crystal; space group; system; method; remark; estimated relative weight of Co states in the Fermi-level PDOS [%]; estimated relative weight of Si states in the Fermi-level PDOS [%]; estimated relative weight of C states in the Fermi-level PDOS [%]
cubic cobalt disilicide (CoSi2); Fm-3m, no. 225; randomly distributed C interstitials, concentration of 5.8 per 100 lattice sites, initially placed at the site identified by a DFT search; r²SCAN on PBEsol geometries; the interstitials may not be on their most stable site; 75; 21; 4